zinc-blende silicon carbide, B_Si by HSE06 (remark: not checked against measurements) -> maximum stable charge state, q_max 0.00 e, minimum stable charge state -1 e
wurtzite BeO (P63mc), Mg on Be's site by r²SCAN with HSE06 band edges (remark: a further charge may be stable; the carriers may be the host's own) -> maximum stable charge state, q_max 0.00 e, minimum stable charge state -2 e